Computed values

r²SCAN gives Sm3Er2Pt2Pb in #121 (remark: 4f moments left out) a total magnetic moment per atom of 0.00 μB/atom.